Calculated properties

| formula | space group | case | functional | remark | result |
|---|---|---|---|---|---|
| SrRuOsO6 | No. 149 | substitutional N impurity at the O site, 16.7% N | r²SCAN | doubtful | maximum site-projected spin moment 1.149 μ_B |
| double perovskite Ca2FeOsO6 | P21/c | (010) surface, 8.3 Å film | r2SCAN+rVV10 | - | maximum site-projected spin moment 3.942 μ_B |
| Cs2MnCl4Br2 | No. 139 | - | LDA | - | maximum site-projected spin moment 2.780 μ_B; magnetocrystalline anisotropy energy (positive for an easy axis) -0.068 meV atom⁻¹; K_u -0.366 MJ/m³; orbital moment m_orb of the most strongly magnetic element -0.002 μ_B |
| Cr4AgZnTe5Se3 | Cm | - | HISS | - | maximum site-projected spin moment 3.344 μ_B |